The 72 In atoms in am-In₂O₃ (defect-free quenched configuration #2) was studied in LAK on r2SCAN geometries (remark: such values missed their lab check, which had only other elements; a learned potential made the glass), where its mean absolute ¹¹⁵In NQCC (C_Q) over all In nuclei equals 197 MHz, its site-averaged magnitude of the ¹¹⁵In NMR quadrupolar coupling C_Q (41 sites with 5 O in the first coordination shell) equals 207 MHz and its site-averaged magnitude of the ¹¹⁵In NMR quadrupolar coupling C_Q (28 sites with 6 O in the first coordination shell) equals 183 MHz.